a fit to the RPA's screening (on r²SCAN's bands) predicts that In2Si2O7 (P2_1/c) has a screening parameter of 1.42 Å⁻¹.